DFT results

Calculations on Mo2O3 (space group R-3c) with r2SCAN+U yield a volume of 12 Å³/atom. Calculations on SrCd2Te2O7 (space group C2) with r2SCAN yield a net moment of 0.0 μB/atom. Calculations on monoclinic NiFe₃O₆ (space group P2₁) with r2SCAN+U yield a density of 5.37 g/cm³ and an energy above competing phases of 64 meV/atom. With r2SCAN, we obtain for orthorhombic MgReN₃ (space group Cmme) a volume of 18 Å³/atom. Calculations on triclinic Bi₂ZrO₅ (space group P1) with r2SCAN+rVV10 yield a net moment of 0.0 μB/atom. With r2SCAN+rVV10, we obtain for triclinic MgCO₃·5H₂O (space group P1̄) a volume of 8 Å³/atom. With r2SCAN, we obtain for trigonal VCo₃Zn₂ (space group P3̄m1) a bulk modulus of 164 GPa. Calculations on Ta4CuC3 (space group P63/mmc) with r2SCAN yield a density of 13.73 g/cm³, an energy above competing phases of 122 meV/atom, a cohesive energy of 7.82 eV/atom and a states at Fermi level of 0.48 per eV per atom.